DFT results

Q: What does r²SCAN+D3(BJ) give for TiPt2S2Se4 (P3m1, no. 156)?
A: The enthalpy of formation is -0.77 eV/atom.

Task: estimate the r2SCAN result for Ta2TiCo9 intermetallic (R3m, no. 160).
Answer: enthalpy of formation -0.08 eV/atom